Calculated properties

compound & space group & system & functional & result \\
\hline
TaSn$_{2}$ & P6$_{2}$22, hexagonal & (0001) surface, 9.8 Å film & optPBE-vdW & density of states within about 0.2 eV of the Fermi level 1.017 states/eV per atom \\
InNiSb & F$\bar{4}$3m, cubic & - & optB86b-vdW & density of states within about 0.2 eV of the Fermi level 0.377 states/eV per atom; mean Fermi velocity 7.500 10⁵ m/s \\
BaIrIn2 & Cmcm & (001) surface, 12.1 Å film & r2SCAN meta-GGA & density of states within about 0.2 eV of the Fermi level 0.528 states/eV per atom \\
Ti$_{2}$Ga$_{5}$ & P4/mbm, tetragonal & (100) surface, 13.6 Å film & r2SCAN+SOC & density of states within about 0.2 eV of the Fermi level 0.737 states/eV per atom \\
Zr2Ni3Sn2 & R3m & (11-20) surface, 8.7 Å film & r2SCAN meta-GGA & density of states within about 0.2 eV of the Fermi level 0.729 states/eV per atom \\
SrRh$_{2}$Sn$_{2}$ & P4/nmm, tetragonal & (100) surface, 9.0 Å film & optB88-vdW & density of states within about 0.2 eV of the Fermi level 0.647 states/eV per atom \\
Ir$_{2}$Co$_{5}$ & R$\bar{3}$m, rhombohedral & (11$\bar{2}$0) surface, 3.9 Å film & DFT (PBEsol) & density of states within about 0.2 eV of the Fermi level 1.600 states/eV per atom; spin polarisation near the Fermi level -45.79 %; largest spin moment on one atom 1.930 μB \\
SrMnSi & - & film, in (100) orientation,, about 10 Å thick (on the ordered crystal's own axes), with Ba for the outermost Sr & HSE12 & density of states within about 0.2 eV of the Fermi level 0.251 states/eV per atom; spin polarisation near the Fermi level 23.70 %; largest spin moment on one atom 3.615 μB \\
W$_{2}$Mo & - & film, in (101) orientation,, about 12 Å thick ({310} on the underlying cubic axes), with Ta for the outermost W & optB86b-vdW & density of states within about 0.2 eV of the Fermi level 0.616 states/eV per atom \\
YNi$_{4}$GaAl$_{2}$ & R$\bar{3}$m, rhombohedral & (11$\bar{2}$0) surface, 10.0 Å film & HSE06 hybrid DFT & density of states within about 0.2 eV of the Fermi level 0.408 states/eV per atom \\
Ag$_{2}$Cu$_{5}$ & R$\bar{3}$m, rhombohedral & (0001) surface, 14.8 Å film & vdW-DF-cx & density of states within about 0.2 eV of the Fermi level 0.294 states/eV per atom \\
Sr$_{3}$PdSn$_{3}$Bi$_{2}$ & - & film, in (10$\bar{1}$0) orientation,, about 14 Å thick (on the ordered crystal's own axes) & LDA+U & density of states within about 0.2 eV of the Fermi level 0.354 states/eV per atom \\